DFT results

Nb$_{2}$Sn$_{3}$S$_{7}$Se$_{3}$ [#8], 2D sheet, layer count 2 / r2SCAN meta-GGA / ionization potential: 5.69 eV
Al$_{5}$As$_{4}$Sb [#44] / MACE-MPA-0 (machine-learned potential) / formation energy: -0.41 eV/atom
Mg$_{3}$S$_{2}$Se [#71] / MACE-MPA-0 (machine-learned potential) / average volume per atom: 18.7 A^3/atom
Nb$_{6}$PtGa(100) surface [#139], 11.9 Å thick film / DFT (PBEsol) / work function: 4.67 eV
Hf$_{3}$Sn$_{2}$S$_{3}$Se$_{7}$ [#156], neutral S-site vacancy (site 2 of 3), calculated in a cell of 45 atoms / r2SCAN+rVV10 (remark: doubtful: the moment doesn't fit the electron count, so bands are partly filled on this k-mesh) / calculated occupied-unoccupied gap: 0.000 eV
RhPd, (0001) film, about 9 Å thick ({0001} on the underlying hexagonal axes), with Au for the outermost Pd / DFT-LDA / work function: 5.40 eV
TaMo$_{4}$S$_{6}$Se$_{4}$ [#8], P-for-Se substitution (site 2 of 4), substitution level 1/8 / r2SCAN meta-GGA (remark: doubtful: it includes the strain energy of another functional's geometry) / ΔE$_{sub}$: 1.36 eV
V$_{10}$Mn(100) surface [#12], 13.7 Å thick film / OFR2 / calculated band gap E$_{g}$: 0.00 eV